Calculated properties

Formula; Symmetry; Functional; Result
Bi2CmO4Br; P4/mmm; DFT (r2SCAN); mh* (ab plane) 1.4 m_e
CoRhIr4; Pmmn; DFT (r2SCAN); "shear modulus 194 GPa; Young's modulus of elasticity 485 GPa; lateral contraction ratio ν 0.25; calculated density 18.9 g/cm3; hydrostatic bulk modulus 324 GPa; universal elastic anisotropy (AU) 0.28"